When Ba4ZnHgO6 (space group Cc, No. 9) is calculated with GGA-PBEsol, the E_f is -2.12 eV/atom.
When a neutral Nb vacancy in Hf2Ta2NbC5 (space group I4/mmm, No. 139) (50-atom cell) is calculated with GGA-PBEsol, the electronic DOS in a window of about ±0.4 eV centered on the Fermi energy is 0.238 states/eV per atom.
When a neutral Hf vacancy (14-fold site) in Hf6Zr2Mn (space group P-62m, No. 189) (27-atom cell) is calculated with TM, the electronic DOS in a window of about ±0.4 eV centered on the Fermi energy is 1.210 states/eV per atom.
We ran optB88-vdW on a Rh5NiIn6(0 0 1) slab (space group P2/m, No. 10) (13.7 Å film) (remark: doubtful: the k-mesh, or the interpolation on it, may be too coarse) and found that its electron work function is 4.53 eV.
We ran r²SCAN+D3(BJ)-ATM on a neutral Li interstitial in Hf2S2SeTe (space group P1) (24-atom cell, from the pure elements) and found that its formation enthalpy is -1.57 eV.
We ran LDA on a ScHf2Zn9(1 0 0) slab (space group C2/m, No. 12) (8.4 Å film) (remark: doubtful: it includes the strain energy of another functional's geometry) and found that its E_surf is 2.10 J m-2.
When BaCa2MgSi2O8 (space group P-3) is calculated with AM05, the theoretical band gap is 5.15 eV.
We ran r²SCAN on MgIrZn2 (space group I-4m2, No. 119) and found that its cell length a is 3.768 Å and its unit-cell edge length c is 8.133 Å.
When a Nb-for-vanadium substitution in VW2Si6 (space group I4/mmm, No. 139) (1 in 4) is calculated with HSE12, the electronic DOS in a window of about ±0.4 eV centered on the Fermi energy is 0.175 states/eV per atom.
We ran r²SCAN+SOC on an In4SbTe3(1 0 0) slab (space group I4/mmm, No. 139) (15.3 Å film) and found that its electron work function is 4.33 eV.
When La5InTe4 (space group I4/m, No. 87) is calculated with HSE, the electronic DOS in a window of about ±0.4 eV centered on the Fermi energy is 0.366 states/eV per atom.
When Au2InAlTe4 (space group I-42m, No. 121) is calculated with HSE, the electron band mass is 0.04 m0.
We ran PBEsol+D3 on Al3InBr12 (space group C2) (remark: doubtful: it includes the strain energy of another functional's geometry) and found that its E_f is -1.37 eV/atom.
Experimentally, bulk LiYF4 (scheelite, I41/a) has a band gap of 10.3 eV (single crystal). We ran HISS on the (101) surface of LiYF4 (space group I41/a) (9.3 Å film) (remark: doubtful: the cell's symmetry or starting geometry may have kept it from a lower structure) and found that its theoretical min. direct gap is 9.489 eV.
When an Al-for-Ge substitution in Heusler FeCo2Ge (1 in 8) is calculated with SevenNet-l3i5 (machine-learned potential), the substitution energy is -0.70 eV.
We ran HSE on a neutral Zr vacancy in ZrTi2NiSi4 (space group Pm) (32-atom cell) and found that its electronic DOS in a window of about ±0.4 eV centered on the Fermi energy is 0.410 states/eV per atom.
We ran r²SCAN on a K-for-Y substitution (8-fold site) in Y5Ge3 (space group P63/mcm, No. 193) (1 in 20) and found that its substitution energy is 2.10 eV.
We ran HSE on the (11-20) surface of Mo2C (space group R-3m) (10.4 Å film) (remark: doubtful: it includes the strain energy of another functional's geometry) and found that its E_surf is 3.53 J m-2.
We ran GGA-PBEsol on the (100) surface of Zr2Co2Au (space group P4/mbm) (10.3 Å film) and found that its electronic DOS in a window of about ±0.2 eV centered on the Fermi energy is 1.111 states/eV per atom.
When a 2D form of HfPtS3Se is calculated with HSE (remark: doubtful), the ionization energy is 6.65 eV.
We ran BEEF-vdW on FeRuCo4Ga8 (space group P4/mmm, No. 123) and found that its net magnetization is 0.05 μB per atom.
We ran r²SCAN+rVV10 on a neutral Sc vacancy (site 1 of 5) in Sc7AlN8 (space group P2/m, No. 10) (32-atom cell) (remark: doubtful: the moment doesn't fit the electron count, so bands are partly filled on this k-mesh) and found that its total spin magnetic moment of the cell is 1.339 Bohr magnetons and its largest atomic spin magnetic moment is 0.289 Bohr magnetons.
When a neutral Sc vacancy in Sc2Ga5Al (space group Pbam, No. 55) (32-atom cell) is calculated with r²SCAN, the electronic DOS in a window of about ±0.4 eV centered on the Fermi energy is 0.340 states/eV per atom.
When a Pt-for-Sb substitution in Sb2Se2Te (space group R-3m, No. 166) (1 in 26) is calculated with GGA-PBEsol (remark: doubtful: it includes the strain energy of another functional's geometry), the substitution energy is 0.49 eV.